According to LAK on r2SCAN geometries, a Zn atom (bonded to 4 O; 3.71 Å from the defect) at an O vacancy (charge 0; the missing O was bonded to 2 In and 1 Zn; nearest metals Zn at 1.7 Å, In at 1.8 Å, In at 2.3 Å, Ga at 3.2 Å and Ga at 3.2 Å) in amorphous InGaZnO4 (cooled at 270 K/ps) (remark: such values missed their lab check; a learned potential made the glass) has a ⁶⁷Zn C_Q of 24.7 MHz.